Simulation summary

Calculations on O/Rh(111) after exposure to 1.5 L of O2 at 200 K with the mean of r2SCAN and BEEF-vdW yield an adsorption energy of the last O atoms of -1.83 eV and a mean O adsorption energy of -1.87 eV.